Computed values

1. AuNiO2 [R-3m]: DFT-PBEsol mean density of states in a window of roughly ±0.4 eV centred on EF 0.546 states/eV per atom, spin polarization around the Fermi energy 50.67 %, highest zone-center phonon frequency of the computed cell 581.2 1/cm, highest spin moment of any atom 0.709 μ_B
2. Cs2SnZn2Te4 [C2/m]: r²SCAN+SOC computed min. direct gap 1.021 eV
3. MgHgTeSe [Cm]: DFT (LDA) volume per atom 29.8 Å³/atom
4. SrS4 [C2/c]: DFT-PBEsol ΘD (elastic) 194.9 K